the aqueous cleavage of the Si-Si bond of SiF3-SiH2OH (a cluster model of silicon) by F⁻, 3 further explicit waters, etchant at 1 mol/L, an alternative to the lowest path found, associative path; ωB97M-V/C-PCM//B3LYP-D4 (remark: this method missed its lab check); Gibbs energy barrier at 25 °C (largest rise from the reactants or any minimum reached first) 82.8 kJ/mol
hydroxylated α-Al2O3(0001), with 15.3 bridging OH per nm², Ti atom (in ClTi; bonded to Cl, and to 3 O of the surface) of the adsorbed product of the step O-H* + (O)2TiCl2* → (O)3TiCl* + HCl (earlier: TiCl4 binds at O-H and loses Cl as HCl, then the grafted group loses Cl as HCl to another O-H), coverage 0.73 per nm²; HSE06 ΔSCF on r²SCAN+rVV10 geometries (remark: not checked against measurements; the product may have lower forms; less sure, as electrons probably drifted into a level that the hole pulls down; less sure for a transition metal in a compound); core-level Ti 2p3/2 binding-energy shift (relative to Ti bonded to 4 Cl in gaseous TiCl4) -3.59 eV
wurtzite AlN, Ge-Li pair (Ge_Al–Li_Al), charge +1, spin 1, about C1 symmetry, nucleus: Al with 4 N at 1.86 to 1.90 Å, 4.61 Å from the atom with the most spin; DD-PBE0 on HSE06 geometries (remark: the ground state is unsure); quadrupole coupling eQVzz/h of ²⁷Al -4.00 MHz; net spin on the atom (in its Voronoi cell) -0.002 electrons
amorphous In-Ga-Zn-O (In:Ga:Zn = 10:1:1), In atom (bonded to 6 O; to 5 O without the defect; 2.03 Å from the defect) at an O vacancy (charge +2; the missing O was bonded to 4 In; nearest metals In at 2.0 Å, In at 2.2 Å, In at 2.3 Å, In at 2.3 Å and Ga at 3.4 Å); LAK on r²SCAN geometries (remark: such values missed their lab check, which had only other elements; a learned potential made the glass); quadrupole coupling C_Q of ¹¹⁵In -116 MHz
CaMgSi2O6 in non-crystalline form, reaction Ca-O + H2 → Ca-H + H-O of one molecule with one Ca-O bond, bond length 2.33 Å (representative site), attacked Ca bonded to 8 O, leaving O bonded to 1 Si, 1 Mg and 2 Ca, angles to the bond 84°, 91° and 140°; PBE0-D3(BJ) on r²SCAN+rVV10 geometries (remark: barely checked against measurements; a learned potential made the glass; other bonds change too; probably about 0.2 eV too low, to judge by coupled cluster on molecules; the search is unsure in glasses with a metal); transition-state energy (relative to the free gas and the empty glass) 1.99 eV
zinc-blende CdTe in F-43m, Re on Cd's site; r²SCAN+rVV10 with HSE06 band edges + a polaron self-interaction correction; zero phonon line (hole capture at charge 0) 1.25 eV; relaxation energy (hole capture at charge 0) 0.23 eV; mean phonon energy (hole capture at charge 0) 13 meV; lower bound on the Huang Rhys factor (hole capture at charge 0) 17.0; classical barrier to nonradiative capture (hole capture at charge 0) 1.17 eV; emission width at 300 K (hole capture at charge 0) 0.26 eV
amorphous Ga-Zn oxide (Ga:Zn = 1:2), O atom (neighbours Zn at 1.83 Å (which has 3 O), Zn at 1.90 Å (4 O), Zn at 1.98 Å (4 O); 2.98 Å from the defect) at an O vacancy (charge +2; the missing O was bonded to 4 Zn; nearest metals Zn at 1.9 Å, Zn at 2.1 Å, Zn at 2.4 Å, Zn at 3.0 Å and Zn at 3.3 Å), 1 eV broadening, energy scale calibrated to ZnO's measured peak; r²SCAN with a full core hole (remark: not checked against measurements; a learned potential made the glass); peak cross-section of the O K-edge absorption (1st of 4 peaks) 0.97 Mb; peak cross-section of the O K-edge absorption (2nd of 4 peaks) 0.79 Mb; peak cross-section of the O K-edge absorption (3rd of 4 peaks) 0.61 Mb; peak cross-section of the O K-edge absorption (4th of 4 peaks) 0.45 Mb
β-Si3N4(0001) with a mixed termination of 6.0 OH nm⁻² and 6.0 NH nm⁻², etch step (*N)2(*NH)Si(OH) + H2O(g) + H2O(g) → (*N)(*NH)Si(OH)2 + *NH + H2O(g) (H2O breaking the Si-N back bond (to *N), with a second H2O as the proton's relay), simulation box with 1.50 nm² in-plane area; HSE06-D3(BJ)//r²SCAN+rVV10 with a ωB97M-V cluster correction (remark: not checked against measurements; the surface is metastable, as it has a lower form); co-adsorption energy of both molecules before reaction (negative if bound) -1.13 eV; reaction energy (from the separated reactants to the separated products) 0.56 eV; reaction energy (from the separated reactants to the adsorbed products, before desorption) 0.13 eV
reaction Rh(MeCp)* + O* → Rh* + cyclo[C(CH3)(O)CHCHCHCH]* on Rh(100); optB88-vdW//rev-vdW-DF2 (remark: this method puts whole depositions too far uphill; a ligand is bound by another atom than usual; an adsorbate's ring lies on the surface, and has nearly left its metal); reaction energy (each species adsorbed separately) 0.50 eV
hydroxylated monoclinic ZrO2(-111), with 4.5 bridging OH per nm², Si atom (bonded to 2 H and 2 N, and to O of the surface) of intact adsorbed SiH2(NHtBu)2, coverage 0.75 per nm²; PBEsol ΔSCF on r²SCAN+rVV10 geometries (remark: its lab check passed, but had no case like this; a bond of the surface opens); core-level Si 2p3/2 binding energy (from the vacuum level of the adsorbate-free surface, calibrated to one measured line) 105.78 eV
GaSb in F-43m, in tension along [110], other stresses relaxed; PBEsol (remark: not checked against measurements); engineering tensile strain at the peak stress 18.8 %
cubic BN, H in an interstitial position, net spin moment: 1 μB for charge 0, 0 μB for charge -1, metastable defect configuration for charge -1; HSE06 + one-dimensional multiphonon theory (remark: such values missed their lab check badly, and real capture can be far faster); direct multiphonon capture cross-section at 300 K (electron capture at charge 0) 6.6e-14 cm²; direct multiphonon capture cross-section at 150 K (electron capture at charge 0) 9.4e-14 cm²; direct multiphonon capture cross-section at 450 K (electron capture at charge 0) 5.3e-14 cm²; direct multiphonon capture coefficient at 300 K (electron capture at charge 0) 1.2e-06 cm³/s; activation energy of the capture cross-section near 300 K (electron capture at charge 0) -0.01 eV
amorphous In-Ga-O with In:Ga = 1:2, In atom (with a share of the trapped electrons; neighbours O at 2.08, 2.15, 2.37 and 2.37 Å; nearest metal In at 2.86 Å; 4.79 Å from the defect) at interstitial H (charge -1; as a hydroxyl; nearest metals Ga at 2.5 Å, Ga at 2.5 Å, Ga at 2.5 Å, Ga at 2.6 Å and In at 2.8 Å); r2SCAN (remark: not checked against measurements; a learned potential made the glass; metals trap two of the electrons, and in HSE06 such forms are almost never as stable as charge +1; includes a lasting rearrangement of the glass; without the cell's charged background, about 0.2 eV higher per unit of positive charge; with the core hole its sign may differ); initial-state In 1s binding-energy shift (relative to its element's mean in the defect-free film) 0.23 eV; initial-state In 1s binding-energy shift (relative to the same atom without the defect) -0.16 eV
amorphous In-Ga-O with In:Ga = 1:1, Ga atom (bonded to 4 O; 3.66 Å from the defect) at an O vacancy with one H 2.1 Å away (charge -1; as H on metal; the missing O was bonded to 2 In and 1 Ga; the metals nearest to the vacant site are Ga at 1.6 Å, In at 2.0 Å, In at 2.2 Å, In at 3.7 Å and Ga at 3.7 Å); r2SCAN (remark: not checked against measurements; a learned potential made the glass; it may ionize in a larger cell; metals trap two of the electrons, and in HSE06 such forms are almost never as stable as charge +1; without the cell's charged background, about 0.2 eV higher per unit of positive charge; with the core hole its sign may differ); initial-state Ga 1s binding-energy shift (relative to its element's mean in the defect-free film) -0.10 eV; initial-state Ga 1s binding-energy shift (relative to the same atom without the defect) -0.02 eV
GaP in F-43m, Ni_Ga at the P core of the 30° Shockley partial dislocation, Burgers vector 1/6⟨112⟩, line along ⟨110⟩, glide plane (111), core structure: glide set, with its core atoms paired along the line, one defect per 15.4 Å of line; r2SCAN (remark: not checked against measurements); most stable charge state (at the core, Fermi level at mid-gap) -1 e; most stable charge state (in the bulk, Fermi level at mid-gap) -1 e; transition level above the bulk valence band (0/-1, in the bulk) 0.47 eV; transition level above the bulk valence band (-1/-2, in the bulk) 1.31 eV
3C-SiC in F-43m, Cu on Si's site, 3C polytype, charge -1, spin 1, about C3v symmetry, nucleus: C with 4 Si at 1.88 to 1.90 Å, 4.77 Å from the atom with the most spin, mean of 6 alike; HSE06; principal ¹³C hyperfine value (smallest in size) 4.92 MHz; principal ¹³C hyperfine value (middle in size) 4.94 MHz; principal ¹³C hyperfine value (largest in size) 9.83 MHz; core-polarization part of the isotropic ¹³C hyperfine coupling -1.61 MHz
HF-promoted aqueous-phase hydrolysis of the Si-O linkage in the Si(OSiH3)3-OH cluster representing SiO2, plus 3 explicit H2O, etchant conc. 1 M, proceeding associatively; ωB97M-V/C-PCM//B3LYP-D4 (remark: this method missed its lab check); Gibbs energy barrier at 25 °C (largest rise from the reactants or any minimum reached first) 89.6 kJ/mol; log10 of the Eyring rate per bond in s⁻¹ (25 °C, 1 mol/L of etchant) -2.9
hexagonal La2O3, clean (0001) surface, ordered monolayer of the phosphonic acid C18H39O3P (R-PO(OH)2 → RPO3H* + H*, R = octadecyl, H* on a surface anion), surface density 3.74 molecules per nm², 2 in each cell; rev-vdW-DF2 (remark: this kind of calculation missed its lab check; such tilts were far too large; protons moved, so the layer isn't quite the equation's product; includes a rearrangement of the surface); mean tilt of the tails from the surface normal 50.5 degrees
tin-doped InAlP2 (P-4m2) containing 6.8×10²⁰ cm⁻³ of substitutional Sn_In (6.25% of that sublattice), ordered-alloy model without spin-orbit coupling, periodic arrangement of neutral dopant atoms, undoped bulk r2SCAN cell dimensions; HSE06 on r²SCAN geometries (remark: not checked against measurements; its carriers are neither clearly free nor bound); calculated mean energy of the majority-spin impurity band in the gap (above the valence band edge) 2.15 eV; calculated bottom of the majority-spin impurity band in the gap (above the valence band edge) 1.93 eV; calculated top of the majority-spin impurity band in the gap (above the valence band edge) 2.23 eV; filling of the majority-spin impurity band in the gap 100 %; share on Sn of the majority-spin impurity band in the gap 30 %; share on Sn's neighbors of the majority-spin impurity band in the gap 40 %
amorphous In-Ga-Zn-O (In:Ga:Zn = 1:3:6), O atom (bonded to 1 Ga and 3 Zn at 1.88 to 2.09 Å), defect-free quenched configuration #5; HSE06 on r²SCAN geometries (remark: such values missed their lab check; a learned potential made the glass); quadrupole coupling C_Q of ¹⁷O 2.95 MHz
the reaction HCHO* → HCO* + H* on Mo(110) precovered with 2.3 (Cp) per nm², 1.75 nm² cell; rev-vdW-DF2 (remark: not checked against measurements); reaction energy (each species adsorbed separately) -0.39 eV
ligand redistribution WH2Cl3(g) + SiH4(g) → WH3Cl2(g) + SiH3Cl(g); CCSD(T)//ωB97X-D3(BJ) (remark: not checked against measurements; a structure keeps a stray imaginary mode; strong spin-orbit coupling is left out; its basis overbinds saddles with such heavy atoms, so the barrier is probably too low); activation enthalpy at 298 K (from separated reactants, doublet path) 53.6 kJ/mol
cyclic CH(CH3)CH2CH2CH2CH2 adsorbed on the Si-terminated HfSi(210) surface (lattice parameters b < c < a); rev-vdW-DF2 (remark: this method missed its lab check on binding energies); harmonic free energy of adsorption at 10 Pa (200 °C) 0.57 eV; harmonic free energy of adsorption at 10 Pa (300 °C) 0.83 eV; harmonic free energy of adsorption at 10 Pa (400 °C) 1.08 eV
Zn adatom on Ti(0001), unreacted with the surface; PBEsol (remark: the same calculation in r2SCAN+rVV10 missed its lab check; the program warned about an electronic state; the slab's magnetism may be an artefact); binding energy against the free atom (positive if bound) 1.87 eV